## iridium (100) surface with adsorbed CH3C, slab area 1.19 × 10⁻¹⁴ cm² per cell
rev-vdW-DF2 results
remark: a forced packing, past saturation
work function (10.9 per nm²): 3.02 eV
mean Bader charge per adsorbate (10.9 per nm²): -0.31 e

## Al(111) clean surface, reaction WF5* → WF4* + F* (further dissociation; following WF6 → WF5* + F*; the grafted W is bonded to four Al of the surface), slab model with a 1.10 nm² lateral cell
rev-vdW-DF2//r2SCAN+rVV10 results
remark: not checked against measurements; a structure isn't fully relaxed; the initial surface has a lower form; the starting surface has a lower form
reaction energy (to the product, at the best site found): -0.97 eV